Calculated properties

When Σ3 (441)/(225)[1-10] asymmetric tilt grain boundary in fcc Ir is calculated with GGA-PBEsol (remark: the same calculation in r2SCAN missed its lab check), the grain boundary energy is 0.984 J/m².